| compound | space group | case | theory | remark | result |
|---|---|---|---|---|---|
| Ag2CdSiS3Se | Cm | Sb substituting for Se, 1 in 4 | GGA-PBEsol | doubtful | calculated largest gap near E_F 0.247 eV |
| Ti₂CuH₂ | I4/mmm | (100) surface, 6.2 Å thin film | r²SCAN | - | extent of the slab's atomic coordinates along the surface normal 5.278 Å; shortest interatomic contact 1.834 Å |
| Sc₂IrBiO₈ | Cmmm | neutral fluorine interstitial, 24-atom supercell, referenced to the pure elements | SevenNet-0 (machine-learned potential) | not the ground state | formation energy -0.5 eV |
| Pb₂CdO₂I₂ | C2/m | isolated sheet, 1 monolayer | HSE06 | - | calculated energy gap 3.4 eV |